DFT results

Task: estimate the r²SCAN+rVV10 result for one Se atom on free-standing monolayer h-BN with a six-atom hole (one ring) (where it comes down on the surface).
Answer: calculated Eg at Γ (66-atom periodic sheet) 2.51 eV

Task: estimate the r²SCAN+rVV10 result for one helium atom on suspended defect-free monolayer 1H-MoTe2 (at the TS for diffusion through the layer).
Answer: calculated Eg at Γ (63-atom periodic sheet) 0.79 eV